With r2SCAN, we obtain for InGaZnO4 (space group R3m) doped with 3.1×10²¹ cm⁻³ La on 25% of the Zn sites (crystal with Ga and Zn segregated by layer, superlattice of neutral dopant atoms, dopant-free r2SCAN cell parameters) (remark: not checked against measurements) a mean lattice strain Δa/a on cell relaxation of 2.050 %, a c-axis lattice strain upon cell relaxation of 3.867 %, a lattice strain perpendicular to the c axis upon cell relaxation of 1.142 %, a linear lattice dilation per unit dopant density of 6.69 Å3 and a calculated lattice-strain component of ΔE_g upon doping of -0.283 eV.
Calculations on heavily tin-doped GaN (P63mc, 2.78% of the gallium replaced, 1.2×10²¹ dopant atoms/cm³) (periodic neutral impurities, r2SCAN lattice of the undoped host) with r2SCAN (remark: not checked against measurements) yield a mean lattice strain Δa/a on cell relaxation of 0.459 %, a c-axis lattice strain upon cell relaxation of 0.536 %, a lattice strain perpendicular to the c axis upon cell relaxation of 0.421 %, a linear lattice dilation per unit dopant density of 3.76 Å3 and a calculated lattice-strain component of ΔE_g upon doping of -0.096 eV.
Calculations on Ge:B (Fd-3m, [B] = 2.0×10²⁰ cm⁻³, 0.463% of Ge sites) (periodic neutral impurities, r2SCAN lattice of the undoped host) with r2SCAN yield a mean lattice strain Δa/a on cell relaxation of -0.151 % and a linear lattice dilation per unit dopant density of -7.47 Å3.
Calculations on heavily doped GaAs (F-43m) with 3.12% substitution of Ga by Mg ([Mg] = 6.9×10²⁰ cm⁻³) (periodic neutral impurities, r2SCAN lattice of the undoped host) with r2SCAN yield a mean lattice strain Δa/a on cell relaxation of 0.155 % and a linear lattice dilation per unit dopant density of 2.26 Å3.
Calculations on 2H-MoTe2 (P63/mmc) with Ta on 12.5% of the Mo sites (1.6×10²¹ cm⁻³) (bulk layered crystal, periodic array of neutral dopants, at the undoped r2SCAN+rVV10 lattice) with r2SCAN+rVV10 (remark: not checked against measurements; rough, as the carriers share unlike valleys) yield a mean lattice strain Δa/a on cell relaxation of 0.103 %, a c-axis lattice strain upon cell relaxation of -1.029 %, a lattice strain perpendicular to the c axis upon cell relaxation of 0.669 %, a linear lattice dilation per unit dopant density of 0.64 Å3 and a calculated lattice-strain component of ΔE_g upon doping of -0.071 eV.
Calculations on β-Ga2O3 (space group C2/m) doped with 1.6×10²¹ cm⁻³ Ti (4.17% substitution on the Ga sublattice) (periodic array of neutral dopants, site beside 6 O, at the undoped r2SCAN lattice, site symmetry m) with r2SCAN (remark: not checked against measurements) yield a mean lattice strain Δa/a on cell relaxation of 0.211 %, a lattice strain along a if the cell were freed of 0.122 %, a lattice strain along b if the cell were freed of 0.341 %, a lattice strain normal to a and b if the cell were freed of 0.170 %, a linear lattice dilation per unit dopant density of 1.33 Å3 and a calculated lattice-strain component of ΔE_g upon doping of -0.050 eV.
With r2SCAN, we obtain for heavily doped SiGe (F-43m) with 3.7% substitution of Si by Bi ([Bi] = 8.7×10²⁰ cm⁻³) (ordered alloy phase, periodic dopants in the neutral charge state, lattice vectors of the r2SCAN-relaxed undoped host) (remark: not checked against measurements) a mean lattice strain Δa/a on cell relaxation of 0.468 %, a linear lattice dilation per unit dopant density of 5.39 Å3 and a calculated lattice-strain component of ΔE_g upon doping of 0.022 eV.
With r2SCAN, we obtain for heavily doped InAs (F-43m) with 1.56% substitution of In by C ([C] = 2.8×10²⁰ cm⁻³) (periodic doping with neutral atoms, cell held at the pristine r2SCAN+rVV10 size and shape) (remark: not checked against measurements) a mean lattice strain Δa/a on cell relaxation of -0.293 %, a linear lattice dilation per unit dopant density of -10.56 Å3 and a calculated lattice-strain component of ΔE_g upon doping of 0.048 eV.
With r2SCAN, we obtain for β-Ga2O3 (C2/m) with In on 8.33% of the Ga sites (3.2×10²¹ cm⁻³) (periodic array of neutral dopants, site beside 6 O, at the undoped r2SCAN lattice) (remark: not checked against measurements) a mean lattice strain Δa/a on cell relaxation of 0.891 %, a lattice strain along a if the cell were freed of 0.912 %, a lattice strain along b if the cell were freed of 1.135 %, a lattice strain normal to a and b if the cell were freed of 0.626 %, a linear lattice dilation per unit dopant density of 2.81 Å3 and a calculated lattice-strain component of ΔE_g upon doping of -0.210 eV.
With r2SCAN, we obtain for heavily doped GaAs (F-43m) with 1.56% substitution of As by C ([C] = 3.4×10²⁰ cm⁻³) (periodic neutral impurities, r2SCAN lattice of the undoped host) a mean lattice strain Δa/a on cell relaxation of -0.312 % and a linear lattice dilation per unit dopant density of -9.10 Å3.
With r2SCAN, we obtain for Zr-doped SnO2 (P42/mnm, 4.17% of Sn sites substituted, 1.1×10²¹ cm⁻³) (periodic neutral impurities, r2SCAN lattice of the undoped host) (remark: not checked against measurements) a mean lattice strain Δa/a on cell relaxation of 0.099 %, a c-axis lattice strain upon cell relaxation of 0.088 %, a lattice strain perpendicular to the c axis upon cell relaxation of 0.105 %, a linear lattice dilation per unit dopant density of 0.87 Å3 and a calculated lattice-strain component of ΔE_g upon doping of -0.034 eV.
Calculations on 2H-WS2 (space group P63/mmc) doped with 2.3×10²¹ cm⁻³ bromine occupying 6.25% of the sulfur sites (bulk layered solid, periodic dopant array in the neutral charge state, lattice constrained to that of the undoped solid (r2SCAN+rVV10)) with r2SCAN+rVV10 (remark: not checked against measurements; rough, as the carriers share unlike valleys) yield a mean lattice strain Δa/a on cell relaxation of 0.373 %, a c-axis lattice strain upon cell relaxation of 0.891 %, a lattice strain perpendicular to the c axis upon cell relaxation of 0.114 %, a linear lattice dilation per unit dopant density of 1.62 Å3 and a calculated lattice-strain component of ΔE_g upon doping of 0.045 eV.
With r2SCAN, we obtain for Te-doped GaN (P63mc, 1.39% of N sites substituted, 6.1×10²⁰ cm⁻³) (periodic neutral impurities, r2SCAN lattice of the undoped host) (remark: not checked against measurements) a mean lattice strain Δa/a on cell relaxation of 0.567 %, a c-axis lattice strain upon cell relaxation of 0.649 %, a lattice strain perpendicular to the c axis upon cell relaxation of 0.526 %, a linear lattice dilation per unit dopant density of 9.29 Å3 and a calculated lattice-strain component of ΔE_g upon doping of -0.118 eV.
Calculations on WS2 (2H polytype, P63/mmc) containing 7.7×10²⁰ V atoms per cm³ on 4.17% of its W lattice sites (bulk layered solid, periodic dopant array in the neutral charge state, lattice constrained to that of the undoped solid (r2SCAN+rVV10)) with r2SCAN+rVV10 (remark: not checked against measurements) yield a mean lattice strain Δa/a on cell relaxation of -0.219 %, a c-axis lattice strain upon cell relaxation of -0.879 %, a lattice strain perpendicular to the c axis upon cell relaxation of 0.110 %, a linear lattice dilation per unit dopant density of -2.86 Å3 and a calculated lattice-strain component of ΔE_g upon doping of -0.047 eV.
Calculations on InGaZnO4 (R3m) with Al on 11.1% of the Zn sites (1.4×10²¹ cm⁻³) (crystal with Ga and Zn in separate layers, periodic array of neutral dopants, at the undoped r2SCAN lattice) with r2SCAN (remark: not checked against measurements) yield a mean lattice strain Δa/a on cell relaxation of 0.017 %, a c-axis lattice strain upon cell relaxation of -0.126 %, a lattice strain perpendicular to the c axis upon cell relaxation of 0.088 %, a linear lattice dilation per unit dopant density of 0.12 Å3 and a calculated lattice-strain component of ΔE_g upon doping of 0.002 eV.
Calculations on InAs (space group F-43m) doped with Sn to 1.1×10²¹ cm⁻³ (6.25% substitution of In) (periodic doping with neutral atoms, cell held at the pristine r2SCAN+rVV10 size and shape) with r2SCAN (remark: not checked against measurements; rough, as the carriers share unlike valleys) yield a mean lattice strain Δa/a on cell relaxation of 0.347 %, a linear lattice dilation per unit dopant density of 3.12 Å3 and a calculated lattice-strain component of ΔE_g upon doping of -0.057 eV.
With r2SCAN, we obtain for SiGe (space group F-43m) doped with Bi to 1.5×10²¹ cm⁻³ (6.25% substitution of Si) (ordered alloy phase, periodic dopants in the neutral charge state, lattice vectors of the r2SCAN-relaxed undoped host) (remark: not checked against measurements; rough, as the carriers share unlike valleys) a mean lattice strain Δa/a on cell relaxation of 0.787 %, a linear lattice dilation per unit dopant density of 5.37 Å3 and a calculated lattice-strain component of ΔE_g upon doping of 0.036 eV.
With r2SCAN, we obtain for In2O3 (Ia-3) with H on 2.08% of the O sites (9.5×10²⁰ cm⁻³) (periodic array of neutral dopants, at the undoped r2SCAN lattice) (remark: not checked against measurements) a mean lattice strain Δa/a on cell relaxation of 0.172 %, a linear lattice dilation per unit dopant density of 1.80 Å3 and a calculated lattice-strain component of ΔE_g upon doping of -0.029 eV.
With r2SCAN, we obtain for heavily doped InP (F-43m) with 1.56% substitution of In by Cd ([Cd] = 3.1×10²⁰ cm⁻³) (periodic doping with neutral atoms, cell held at the pristine r2SCAN+rVV10 size and shape) (remark: not checked against measurements) a mean lattice strain Δa/a on cell relaxation of -0.015 %, a linear lattice dilation per unit dopant density of -0.48 Å3 and a calculated lattice-strain component of ΔE_g upon doping of 0.003 eV.
With r2SCAN, we obtain for GaN (P63mc) with O on 6.25% of the N sites (2.7×10²¹ cm⁻³) (periodic array of neutral dopants, at the undoped r2SCAN lattice) (remark: not checked against measurements) a mean lattice strain Δa/a on cell relaxation of 0.407 %, a c-axis lattice strain upon cell relaxation of 0.533 %, a lattice strain perpendicular to the c axis upon cell relaxation of 0.344 %, a linear lattice dilation per unit dopant density of 1.48 Å3 and a calculated lattice-strain component of ΔE_g upon doping of -0.088 eV.
With r2SCAN, we obtain for In2O3 (Ia-3) doped on O sites at an atomic ratio Cl/(Cl + O) = 4.17% (1.9×10²¹ cm⁻³) (periodic neutral impurities, r2SCAN lattice of the undoped host) (remark: not checked against measurements) a mean lattice strain Δa/a on cell relaxation of 1.104 %, a linear lattice dilation per unit dopant density of 5.78 Å3 and a calculated lattice-strain component of ΔE_g upon doping of -0.188 eV.
Calculations on heavily doped SiGe (F-43m) with 3.7% substitution of Ge by Bi ([Bi] = 8.7×10²⁰ cm⁻³) (ordered alloy phase, periodic dopants in the neutral charge state, lattice vectors of the r2SCAN-relaxed undoped host) with r2SCAN (remark: not checked against measurements) yield a mean lattice strain Δa/a on cell relaxation of 0.388 %, a linear lattice dilation per unit dopant density of 4.47 Å3 and a calculated lattice-strain component of ΔE_g upon doping of 0.018 eV.
With r2SCAN, we obtain for Si:B (Fd-3m, [B] = 7.7×10²⁰ cm⁻³, 1.56% of Si sites) (periodic neutral impurities, r2SCAN lattice of the undoped host) a mean lattice strain Δa/a on cell relaxation of -0.457 % and a linear lattice dilation per unit dopant density of -5.91 Å3.
With r2SCAN, we obtain for Si:Sb (Fd-3m, [Sb] = 2.3×10²⁰ cm⁻³, 0.463% of Si sites) (periodic neutral impurities, r2SCAN lattice of the undoped host) a mean lattice strain Δa/a on cell relaxation of 0.071 % and a linear lattice dilation per unit dopant density of 3.11 Å3.